Simulation summary

formula	symmetry	method	gold mean force constant ⟨F⟩ calculated with PBEsol [N/m]
DyAuIn	P-62m	PBEsol, harmonic	97